Simulation summary

Calculations on C15 LuRh₂ with r2SCAN+rVV10 yield a formation energy from the elements of -0.8 eV/atom.